First-principles data

Ba2BiNbO6(11-20) slab in R-3
functional: r2SCAN
VBM depth below vacuum: 5.64 eV

magnesium germanium diarsenide (MgGeAs2) in Pna21, (010) surface plane
functional: r2SCAN
VBM depth below vacuum: 5.34 eV

Hf2TiO6(110) slab in P42/mnm
functional: r²SCAN+U
VBM depth below vacuum: 7.74 eV

AgInS2 in Pna21, (010) surface
functional: r2SCAN
VBM depth below vacuum: 6.03 eV

LiFe2GaRh2O8(100) slab in P43212
functional: r²SCAN+U
VBM depth below vacuum: 5.06 eV

Ba4PtSb2 in I-42d, (100) surface
functional: r²SCAN+rVV10
VBM depth below vacuum: 3.23 eV

CaCoN(101) slab in P42/mmc
functional: r2SCAN
VBM depth below vacuum: 2.86 eV

CaAs2O6(110) slab in C2/c
functional: r2SCAN
VBM depth below vacuum: 7.38 eV

Ga3AlN4(10-10) slab in P63mc
functional: r2SCAN
VBM depth below vacuum: 5.90 eV

lanthanum oxytelluride (La2O2Te) in I4/mmm, (103) surface plane
functional: r²SCAN+rVV10
VBM depth below vacuum: 3.69 eV

Sn3Te2Se(100) slab in Pnma
functional: r2SCAN
VBM depth below vacuum: 4.49 eV

NiW2S4F2(0001) slab in P-3m1
functional: r2SCAN
VBM depth below vacuum: 5.91 eV

PbIn2S4(100) slab in Pnma
functional: r2SCAN
VBM depth below vacuum: 6.39 eV

ZnAl2GeSb4 in I-42m, (102) surface
functional: r2SCAN
VBM depth below vacuum: 4.87 eV

Y3InTe6(001) slab in I41/amd
functional: r2SCAN
VBM depth below vacuum: 5.38 eV

LiSiSe(0001) slab in P-3m1
functional: r²SCAN+rVV10
VBM depth below vacuum: 3.60 eV

NdCr(BO3)2(10-14) slab in R-3
functional: r2SCAN
remark: 4f levels left out
VBM depth below vacuum: 5.41 eV

PbSnS3 in Pnma, (001) surface
functional: r²SCAN+rVV10
VBM depth below vacuum: 5.71 eV

In2Al3BiSb4(11-20) slab in R3m
functional: r²SCAN+rVV10
VBM depth below vacuum: 4.83 eV

Tl2LuSc5Te10(100) slab in C2/m
functional: r2SCAN
VBM depth below vacuum: 5.10 eV

Sc2GeO5(100) slab in C2/c
functional: r2SCAN
VBM depth below vacuum: 6.79 eV

LaBiS(101) slab in P4/nmm
functional: r2SCAN
VBM depth below vacuum: 4.59 eV

CaSn2N2(0001) slab in R-3m
functional: r²SCAN+rVV10
VBM depth below vacuum: 5.74 eV

LaAlO3 in Imma, (121) surface
functional: r2SCAN
VBM depth below vacuum: 6.43 eV